DFT results

formula & space group & functional & log moment slope with log volume & hydrostatic bulk modulus [GPa] \\
\hline
Sr$_2$ZnPtO$_6$ & R-3 & r2SCAN & 0.05 & 145 \\